Calculated properties

[harmonic transition-state theory on rev-vdW-DF2] *MoF5 → *MoF4 + *F on Mo(110) predosed with silicon to 10.7 atoms nm⁻², 1.12 nm² cell (remark: this method missed its lab check on clean surfaces' barriers; may be too fast, as any rise to the separated fragments isn't counted): log10 of the reaction probability per gas-surface collision at 300 °C = 0.0
[r²SCAN] a-In–Ga–Zn–O with cation ratio In:Ga:Zn = 2:3:1, Ga atom (bonded to 5 O; 3.63 Å from the defect) at interstitial H (charge -1; as a hydroxyl; nearest metals Ga at 2.4 Å, Zn at 2.6 Å, In at 2.8 Å, Ga at 3.0 Å and Ga at 3.1 Å) (remark: not checked against measurements; a learned potential made the glass; metals trap two of the electrons, and in HSE06 such forms are almost never as stable as charge +1; includes a lasting rearrangement of the glass; without the cell's charged background, about 0.2 eV higher per unit of positive charge; with the core hole its sign may differ): initial-state Ga 1s core-level binding energy shift relative to the Ga average in the defect-free film = -0.12 eV, Ga 1s BE shift (initial state only, same atom, defective minus pristine) = 0.28 eV